Mo-site S in the (112)[1-10] symmetric tilt GB of MoSi2 (C11b), number of solute atoms per unit GB area = 4.89 nm⁻² / DFT (r2SCAN) / shortest S-Si distance 2.38 Å / shortest S-Mo distance 2.68 Å / Bader charge of the S solute -0.98 e / expansion normal to the boundary, relative to the clean one 0.44 Å